DFT results

La2RhAu (R-3m) by r²SCAN => wavelength of the reflectance dip 430 nm, minimum reflectance of the dip 44 %
CuPt<sub>2</sub>Se<sub>4</sub> (#10) by HSE06 => theoretical E<sub>g</sub> 0.44 eV
ordered Mg<sub>0.5</sub>Zn<sub>0.5</sub>Te (#31) by r2SCAN + spin-orbit coupling => hole-band spin splitting 0.00 meV, spin-splitting coefficient α<sub>VB</sub> 0.12 eV Å, spin splitting of the conduction band 0.00 meV, linear spin-splitting coefficient of the conduction band 0.16 eV Å
V<sub>2</sub>F<sub>7</sub> (#15) by r2SCAN+U => formation enthalpy -3.07 eV atom⁻¹
CsTmMnTe<sub>3</sub> (#63) by r2SCAN+rVV10 => shortest Mn–Te distance 2.68 Å, shortest Tm–Te distance 3.05 Å, shortest Cs–Te distance 3.81 Å
Mg<sub>2</sub>ZnAs<sub>2</sub> (#72) by r²SCAN => electron band mass 0.27 m_e
PbTe<sub>2</sub> (#205) by r2SCAN+rVV10 => electron band mass 0.48 m_e
Ti<sub>6</sub>AuBi (#200) by r²SCAN => DOS at E<sub>F</sub> 0.72 per eV per atom
VO2F (P1) by r²SCAN => shortest V–O distance 1.59 Å, shortest V–F distance 1.85 Å
Sc<sub>2</sub>MgPt<sub>4</sub>Al (#123) by r²SCAN => real part of the dielectric constant at a wavelength of 633 nm -8.6, imaginary part of the dielectric function at 633 nm 11
Ta<sub>2</sub>Mn<sub>3</sub>Sn (#194) by r²SCAN => 11 component of the elastic stiffness tensor in Voigt notation 266 GPa, 12 component of the elastic stiffness tensor in Voigt notation 58.2 GPa, 13 component of the elastic stiffness tensor in Voigt notation 67.5 GPa, 33 component of the elastic stiffness tensor in Voigt notation 289 GPa, 44 component of the elastic stiffness tensor in Voigt notation 79.5 GPa
ScIrAs (P-62m) by r²SCAN => bulk modulus B 176 GPa
Sc<sub>4</sub>CSb<sub>2</sub> (#139), 121Sb Mössbauer parameters by r²SCAN => Sb IS vs. InSb 1.78 mm/s, signed quadrupole coupling constant (QCC) of Sb 2.38 mm/s, electric field gradient V<sub>zz</sub> at Sb -5.42 ×10²¹ V/m², asymmetry parameter of the electric field gradient at Sb 0.00
LaAu2AlGe (P4/nmm) by r²SCAN (remark: metallic, and in good metals electrons carry most of the heat) => B/G 2.28, v<sub>l</sub> 4.05 km s⁻¹, v<sub>t</sub> 2.13 km s⁻¹, average acoustic velocity 2.38 km s⁻¹, θ<sub>D</sub> 258 K, amorphous limit of the lattice thermal conductivity 0.61 W/(m·K)
Sr<sub>2</sub>Pd<sub>3</sub>Ga<sub>9</sub> (#15) by r²SCAN => average Bader volume of Sr 17.4 Å³, average Bader volume of Pd 20.6 Å³, average Bader volume of Ga 17.4 Å³
ScHfGe2 (Amm2) by r²SCAN => first-neighbor distance r(Ge–Ge) 2.67 Å, shortest Sc–Ge distance 2.70 Å, shortest Hf–Ge distance 2.73 Å
Zr<sub>2</sub>AuZn<sub>2</sub> (#127) by r²SCAN => electron occupation of the 4d subshell per zirconium atom 3.4, DOS-weighted average of E − E<sub>F</sub> over occupied Zr 4d states -1.64 eV, electron occupation of the 5d subshell per gold atom 9.6, DOS-weighted average of E − E<sub>F</sub> over occupied Au 5d states -4.85 eV, electron occupation of the 3d subshell per zinc atom 9.9, DOS-weighted average of E − E<sub>F</sub> over occupied Zn 3d states -7.30 eV
CaMg30CrO32 (P4/mmm) by r2SCAN+U => formation enthalpy -2.99 eV atom⁻¹
Sc<sub>3</sub>RhGa<sub>2</sub> (#123) by r²SCAN => formation enthalpy -0.79 eV atom⁻¹
Sr<sub>2</sub>Pd<sub>4</sub>SbAs<sub>3</sub> (#115) by r²SCAN => shortest Pd–As distance 2.49 Å, shortest Pd–Sb distance 2.65 Å, shortest Sr–Pd distance 3.35 Å
ScMgRhIn<sub>3</sub> (#51) by r²SCAN => ρλ along the worst axis 34.3 ×10⁻¹⁶ Ω m²
Sr<sub>3</sub>ScP<sub>3</sub> (#62) by r2SCAN+rVV10 => n-type DOS effective mass 2.1 m_e, effective density of states at the conduction band edge at room temperature 7.8e+19 per cm³, energy separation between the two lowest conduction bands 0.00 eV, effective hole mass 2.9 m_e, hole DOS effective mass 5.6 m_e, hole effective density of states (Nv) at room temperature 3.3e+20 per cm³
RhGeF<sub>6</sub> (#2) by r²SCAN => B/G 1.47, v<sub>l</sub> 3.89 km s⁻¹, v<sub>t</sub> 2.32 km s⁻¹, average acoustic velocity 2.57 km s⁻¹, θ<sub>D</sub> 331 K, amorphous limit of the lattice thermal conductivity 0.89 W/(m·K)
FrRa<sub>2</sub>Nb<sub>3</sub>O<sub>10</sub> (#123) by r²SCAN => valence-band separation E<sub>v1</sub> − E<sub>v2</sub> 0.00 eV